{"compound": "Ag1 B1 F5", "space_group": "P4/n, No. 85", "method": "SCAN", "calculated band gap [eV]": 0.0}
{"compound": "Bi1 C3 Ti4 (11-20) surface", "space_group": "R-3m, No. 166", "system": "4.7 Å film", "method": "DFT (LDA)", "calculated band gap [eV]": 0.0}
{"compound": "Hf1 S3 Se1 Sn1", "space_group": "Imm2, No. 44", "method": "DFT (r2SCAN)", "calculated band gap [eV]": 0.5}
{"compound": "Hf2 In1 Ni4 Zn1", "system": "(10-10)-cut slab, about 7 Å thick, with Pt for the outermost Ni", "method": "hybrid DFT (HSE06)", "calculated band gap [eV]": 0.0}
{"compound": "Ga2Al2Te5Se", "space_group": "P1", "method": "GW (G0W0 from HSE06)", "calculated band gap [eV]": 1.9}
{"compound": "Pt2 Ru1 Sc3", "system": "(10-10)-cut slab, about 12 Å thick ({211} on the underlying cubic axes)", "method": "hybrid DFT (HSE06)", "calculated band gap [eV]": 0.0}
{"compound": "ScPd5Zn4", "space_group": "P4/mmm", "system": "(110) surface, 4.5 Å film", "method": "hybrid DFT (HSE06)", "calculated band gap [eV]": 0.0}
{"compound": "Fe1 Ge1 Rh2", "system": "(100)-cut slab, about 8 Å thick (on the ordered crystal's own axes), with Mn for the outermost Fe", "method": "hybrid DFT (HSE06)", "calculated band gap [eV]": 0.0}
{"compound": "Bi1 S1 Sb1 Se2", "space_group": "Pm, No. 6", "method": "HSE06+D3(BJ)", "calculated band gap [eV]": 0.8}
{"compound": "Ag1 Ba1 Sb1", "system": "(100)-cut slab, about 7 Å thick (on the ordered crystal's own axes), with Cu for the outermost Ag", "method": "HISS", "calculated band gap [eV]": 0.0}
{"compound": "Cr1 Ti3 Zr2", "space_group": "P63/mmc, No. 194", "method": "hybrid DFT (HSE06)", "calculated band gap [eV]": 0.0}
{"compound": "TbAl2Si2", "space_group": "P-3m1", "method": "hybrid DFT (HSE06)", "calculated band gap [eV]": 0.0}